Computed values

## Cu3SbS4 in P-43m, no. 215, at the lattice parameters of Cu3AsS4
HSE06 results
remark: doubtful
calculated band gap E_g: 0.40 eV
experiment: unstrained Cu3SbS4 (famatinite, I-42m): band gap 0.74 eV (298 K)

## ordered Hf0.5Zr0.5As0.5P0.5 in P-6m2, no. 187
rSCAN results
N(E) within ~0.2 eV of E_F: 0.259 states/eV per atom

## YNiSi2 in R-3m, no. 166
PBEsol results
resistivity ρ at 300 K: 13.9 μΩ-cm

## LaLuTa2O8 in C2, no. 5
LDA results
m_h* (harmonic average over directions): 1.904 m_e

## ordered Ba0.5Sr0.5Al0.5Ga1.5O4 in P3, no. 143
r2SCAN+D4 results
volume per atom: 14.2 Å³/atom

## ordered Hf0.5Ti0.5O3 in Pm, no. 6
AK13 results
remark: doubtful
CBM effective mass: 4.01 m_e

## TiNi2Al in P4/mmm, no. 123
PBEsol results
volume per atom: 12.6 Å³/atom

## Sc2InAl2GaN6 in Pm, no. 6
optB88-vdW results
remark: doubtful: it includes the strain energy of another functional's geometry
ΔE_mix vs. Pm Sc2InGa3N6 and Pm Sc2InAl3N6: 11.46 meV/atom

## RbMoSeO6 in P312, no. 149
HSE06 results
remark: doubtful: a missing or small moment may come from starting with too little spin, or none
N(E) within ~0.2 eV of E_F: 0.148 states/eV per atom

## K2SnHfSe4 in P2/m, no. 10, strained +1.12% in shear between [100] and [010]
PET-MAD-S 1.6 (machine-learned potential) results
remark: without LO-TO splitting
highest Γ-point phonon frequency: 190 1/cm

## Zr2NbTaN4 in Pmm2
PBEsol results
Debye characteristic temperature from elastic data: 618.3 K

## Y2Si2S7 in C2/m
PBEsol results
calculated direct gap E_g,dir: 1.829 eV